Simulation summary

When a Ga atom (bonded to 5 O at 1.86 to 2.11 Å) in non-crystalline Ga-Zn oxide of metal composition Ga:Zn = 5:1 (defect-free, quenched sample 5) is calculated with r²SCAN with semicore states (remark: such values missed their lab check; a learned potential made the glass), the ⁷¹Ga quadrupolar coupling constant C_Q is -18.2 MHz. When a Ga atom (with a share of the trapped electrons; neighbours O at 1.84, 1.91 and 1.97 Å; nearest metal Ga at 2.43 Å; 1.39 Å from the defect) at an O vacancy with one H 2.9 Å away (charge -1; as H on metal; the missing O was bonded to 4 Ga; the metals nearest to the vacant site are Ga at 1.4 Å, Ga at 1.5 Å, Ga at 2.4 Å, Ga at 3.5 Å and Ga at 3.8 Å) in non-crystalline In-Ga oxide of metal composition In:Ga = 1:5 is calculated with LAK on r²SCAN geometries (remark: such values missed their lab check; a learned potential made the glass; metals trap two of the electrons, and in HSE06 such forms are almost never as stable as charge +1; the sign means little, as η is near 1), the ⁷¹Ga quadrupolar coupling constant C_Q is -25.5 MHz and the asymmetry parameter η of the electric field gradient tensor is 0.88.